First-principles data

## CaMgP [I4/mmm]
GGA-PBEsol results
polycrystalline shear modulus in the Voigt-Reuss-Hill approximation: 46.55 GPa
VRH Young's modulus: 110.6 GPa
c11: 112.0 GPa
c12: 46.00 GPa
c13: 20.28 GPa
c33: 134.0 GPa

## MgLu2TiO6 [P21/c], Fe substituting for Ti, 1 in 4
HSE06 hybrid DFT results
theoretical energy of the lowest unoccupied state relative to the highest occupied state: 2.239 eV
M_tot per cell: 4 Bohr magnetons
largest single-site spin moment (m_max): 3.409 Bohr magnetons

## YRhAu2 [I-4m2], neutral Y-on-Au antisite (site 2 of 2), 32-atom cell
r2SCAN meta-GGA results
mean outward relaxation of the nearest neighbours around the defect: 0.038 Å
maximum change in position of a host atom: 0.180 Å

## AuGaS2 [Cc]
GGA-PBEsol results
formation enthalpy: -0.4 eV atom⁻¹

## NbS [P-3m1], In substituting for Nb, 1 in 18
GFN1-xTB (tight binding) results
remark: doubtful: it relaxed to a cell whose proportions differ from the given one's by over 8%
average DOS within approximately ±0.4 eV of the Fermi level: 1.271 states/eV per atom

## Ag8Cu [R-3], (0001) surface, 6.9 Å film
DFT-LDA results
remark: doubtful: it includes the strain energy of another functional's geometry
surface energy γ: 1.1 J m-2

## Al4GaIn3N8 [P3m1, No. 156], O_N defect (site 2 of 8), substituted fraction x = 1/32
r2SCAN+rVV10 results
remark: doubtful
energy of substitution: -1.8 eV

## GaSi3Sn4Bi4 [Cm, No. 8]
MS-B86bl results
remark: doubtful: it includes the strain energy of another functional's geometry
formation enthalpy: 0.3 eV atom⁻¹

## Nb2Si25C27 [Imm2, No. 44], closely spaced impurity pair
HSE06 hybrid DFT results
theoretical largest spacing between adjacent energy levels near the Fermi level: 1.609 eV
theoretical energy of the lowest unoccupied state relative to the highest occupied state: 0.640 eV

## trirutile V2WO6, As_V defect, substituted fraction x = 1/8
r2SCAN+D3(BJ)-ATM results
remark: doubtful: it includes the strain energy of another functional's geometry
energy of substitution: 4.7 eV

## ordered KTe0.5S1.5 [P2_1/c, No. 14], Nb_Te defect, substituted fraction x = 1/4
DD-r2SCANH results
remark: doubtful: the run may have ended in a false, metastable or unconverged electronic or spin state
theoretical largest spacing between adjacent energy levels near the Fermi level: 1.509 eV
theoretical energy of the lowest unoccupied state relative to the highest occupied state: 0.000 eV
M_tot per cell: 0.000 Bohr magnetons
largest single-site spin moment (m_max): 0.000 Bohr magnetons

## (100)-oriented Nb2TaGe2 surface [P4/mbm, No. 127], 3.4 Å thick
GGA-PBEsol results
work function Φ: 4.4 eV